Calculated properties

Calculations on the (100) surface of Co2Pd2Ni5 in C2/m, #12 (15.4 Å film) with HSE06 yield a net moment of 1.03 μB/atom.
With HSE06, we obtain for MnB4 in Pnnm, #58 a net moment of 0.15 μB/atom.
Calculations on a (101) surface slab of Mn2Co4Ga2C (about 8 Å thick (on the ordered crystal's own axes), with Fe for the outermost Co) with PBEsol yield a net moment of 1.15 μB/atom.
Calculations on CrMo2C2 in C2/m, #12 with HSE12 yield a net moment of 0.42 μB/atom.
Calculations on the (11-20) surface of FrOsF6 in R-3, #148 (8.1 Å film) with HSE06 yield a net moment of 0.38 μB/atom.
Calculations on the (11-20) surface of IrCo2 in P-6m2, #187 (3.9 Å film) with r2SCAN (remark: not the ground state) yield a net moment of 1.70 μB/atom.
Calculations on Co2Pt2Ni5 in C2/m with rMS-RPBEl yield a net moment of 0.90 μB/atom.
Calculations on NdRh2P2 in P4/nmm with LDA yield a net moment of 0.71 μB/atom.
With r2SCAN, we obtain for Gd2Te3 in Pnma, #62 a net moment of 2.80 μB/atom.
Calculations on VMn3Te8 in R-3m with vdW-DF-C09 yield a net moment of 0.88 μB/atom.
Calculations on the (110) surface of CoNi2B in Cmcm, #63 (10.3 Å film) with r2SCAN yield a net moment of 0.49 μB/atom.
Calculations on Mn3Ru2CoAs3 in Amm2 with PBEsol yield a net moment of 1.22 μB/atom.
With r2SCAN+rVV10, we obtain for Ca2MnBr6 in C2/m a net moment of 0.56 μB/atom.
With PBEsol, we obtain for RuNi4Pd in P4/mmm (remark: doubtful) a net moment of 0.20 μB/atom.
Calculations on fcc Tm with PBEsol+SOC yield a net moment of 0.92 μB/atom. Experiment gives Tm (hcp, P63/mmc) a saturation moment per atom of 7.1 μB.
Calculations on BaPbVO4 in Cmcm, #63 with optPBE-vdW yield a net moment of 0.12 μB/atom.